Simulation summary

DFT (PBEsol) run on YZnNiGe₂ (space group I4̄m2) finished: formation energy per atom = -0.62 eV/atom
SevenNet-0 (machine-learned potential) run on Pb₃Se₄ (space group Pbam) finished: formation energy per atom = -0.35 eV/atom
hybrid DFT (HSE06) run on WAg₂Cu (space group P4/mmm) (remark: doubtful: it includes the strain energy of another functional's geometry) finished: formation energy per atom = 0.51 eV/atom
DFT (r2SCAN) run on P3Cl (space group Cmc21) (remark: doubtful: it includes the strain energy of another functional's geometry) finished: formation energy per atom = 0.10 eV/atom
r2SCAN+SOC run on Tl₂Au₂Se₃S (space group Amm2) (remark: doubtful: it includes the strain energy of another functional's geometry) finished: formation energy per atom = -0.24 eV/atom
DFT (LDA) run on Pt₂Ge₃SeTe₄ (space group Imm2) (remark: doubtful: it includes the strain energy of another functional's geometry) finished: formation energy per atom = -0.10 eV/atom
DFT (PBEsol) run on Ba₂AuP (space group Fm3̄m) finished: formation energy per atom = -0.89 eV/atom
DFT (r2SCAN) run on In₄GaP₃Sb₂ (space group Imm2) finished: formation energy per atom = -0.28 eV/atom
r2SCAN+D3(BJ) run on antifluorite Na2Se (space group Fm-3m) (remark: doubtful: it includes the strain energy of another functional's geometry) finished: formation energy per atom = -1.28 eV/atom [experimental value: formation enthalpy = -343 kJ/mol (cubic, 298 K)]
LAK run on IrPtAl2 (space group P4/mmm) finished: formation energy per atom = -1.00 eV/atom
vdW-DF-C09 run on PtCu₂Al (space group F4̄3m) finished: formation energy per atom = -0.48 eV/atom
RPA@r2SCAN run on Ir₂PdGa (space group P4/mmm) (remark: doubtful: it includes the strain energy of another functional's geometry) finished: formation energy per atom = -0.10 eV/atom
DFT (r2SCAN) run on TaMo₃ (space group P2/m) finished: formation energy per atom = -0.10 eV/atom
MS2 run on CsAg2RhF6 (space group R-3) (remark: doubtful: it includes the strain energy of another functional's geometry) finished: formation energy per atom = -1.61 eV/atom
r2SCAN+rVV10 run on ZnIrF₆ (space group R3̄) finished: formation energy per atom = -2.03 eV/atom
MACE-MPA-0 (machine-learned potential) run on In₃AlPNSb₂ (space group Pm) finished: formation energy per atom = -0.10 eV/atom
optB88-vdW run on Bi₂ScInO (space group P4/mmm) finished: formation energy per atom = -0.81 eV/atom
hybrid DFT (HSE06) run on KLi2Cu3P2 (space group R-3m) finished: formation energy per atom = -0.43 eV/atom
DFT (PBEsol) run on CGe₉Si₂ (space group P3m1) finished: formation energy per atom = 0.25 eV/atom
r2SCAN+SOC run on LiCaRuGa₃ (space group R3m) finished: formation energy per atom = -0.40 eV/atom
hybrid DFT (HSE06) run on CaInSe₂ (space group P4/mmm) (remark: doubtful: it includes the strain energy of another functional's geometry) finished: formation energy per atom = -1.33 eV/atom
DFT (LDA) run on AuAlS2 (space group R-3m) (remark: doubtful: it includes the strain energy of another functional's geometry) finished: formation energy per atom = -0.83 eV/atom
DFT (LDA) run on InAlGa₂Sb₄ (space group Amm2) finished: formation energy per atom = -0.12 eV/atom
hybrid DFT (HSE06) run on LaPdInGa₂ (space group I4̄m2) finished: formation energy per atom = -0.78 eV/atom
MACE-MPA-0 (machine-learned potential) run on SrAgGa₃ (space group I4mm) finished: formation energy per atom = -0.40 eV/atom
DFT (r2SCAN) run on MgCdSeTe (space group I2₁2₁2₁) finished: formation energy per atom = -0.94 eV/atom
PET-OMAD-S (machine-learned potential) run on TiHfMoC₃ (space group Imm2) finished: formation energy per atom = -0.66 eV/atom
MACE-MPA-0 (machine-learned potential) run on BaSr₃Mg₂Sb₄ (space group Cm) finished: formation energy per atom = -0.89 eV/atom
r2SCAN+D3(BJ) run on Li₂GaAlO₄ (space group I4̄) finished: formation energy per atom = -2.65 eV/atom
MACE-MPA-0 (machine-learned potential) run on Cs₂SrMgBi₂ (space group P4̄m2) finished: formation energy per atom = -0.57 eV/atom
DFT (PBEsol) run on Sn₄Ge₂Si₃C₃ (space group Cm) finished: formation energy per atom = 0.64 eV/atom
DFT (r2SCAN) run on Hg₄S₂SeTe (space group P4̄m2) finished: formation energy per atom = -0.21 eV/atom